{"compound": "rhombohedral TlTbS2", "space_group": "R-3m", "system": "(10-14) face, S-terminated, with TlTb beneath, from the bulk band edges", "method": "HSE06", "remark": "4f levels left out", "VBM depth below vacuum [eV]": 4.48}
{"compound": "tetragonal Al4C2SeS", "space_group": "I-4", "system": "(110) face, Al-terminated, with CS beneath, from the bulk band edges", "method": "HSE06", "VBM depth below vacuum [eV]": 6.06}
{"compound": "Ni3Se4O10Cl2", "space_group": "C2/m", "system": "(010) surface, ending in 3 O over Ni, from the bulk band edges", "method": "HSE06", "VBM depth below vacuum [eV]": 7.40}
{"compound": "scheelite calcium tungstate", "system": "(001) face, terminated by 2 O, with CaW beneath, from the bulk band edges", "method": "r2SCAN", "VBM depth below vacuum [eV]": 7.93}
{"compound": "hexagonal Nd3CuSnS7", "space_group": "P6_3", "system": "(11-20) face, terminated by half a plane of Cu2Sn2S2, with 2 S beneath, from the bulk band edges", "method": "HSE06", "remark": "4f levels left out", "VBM depth below vacuum [eV]": 6.18}
{"compound": "monoclinic CuCo3(PO4)4", "space_group": "Pm", "system": "(010) face, O-terminated, with O and CuCoP2O4 beneath, from the bulk band edges", "method": "HSE06", "VBM depth below vacuum [eV]": 9.50}
{"compound": "CH3NH3AsO2·H2O", "space_group": "P21", "system": "(001) surface, ending in H over 2 H (out of 3 H) and C, from the bulk band edges", "method": "HSE06", "VBM depth below vacuum [eV]": 5.03}
{"compound": "BaAgP", "space_group": "P63/mmc", "system": "(10-11) surface, ending in half a plane of Ba over Ag, from the bulk band edges", "method": "r2SCAN+rVV10", "VBM depth below vacuum [eV]": 2.27}
{"compound": "cubic Rb2KFeF6", "space_group": "Fm-3m", "system": "(100) face, F-terminated, with 2 Rb beneath, from the bulk band edges", "method": "r2SCAN+U", "VBM depth below vacuum [eV]": 6.67}
{"compound": "BiCrO3", "space_group": "Pnma", "system": "(010) surface, ending in half a plane of BiO over O, from the bulk band edges", "method": "r2SCAN+U", "VBM depth below vacuum [eV]": 4.43}
{"compound": "scheelite lutetium orthovanadate", "system": "(112) face, O-terminated, with 2 O beneath, from the bulk band edges", "method": "HSE06", "VBM depth below vacuum [eV]": 8.49}
{"compound": "tetragonal yttrium pyrogermanate", "system": "(001) face, terminated by half a plane of Y2Ge2O2, with O beneath, from the bulk band edges", "method": "r2SCAN", "VBM depth below vacuum [eV]": 6.49}